First-principles data

Compound  Symmetry  Case  Method  Remark  Maximum stable charge [e]  Lowest stable charge state [e]
alpha-quartz SiO2  P3221  interstitial F next to interstitial H  hybrid DFT (HSE06)  shallow levels aren't counted  1  -2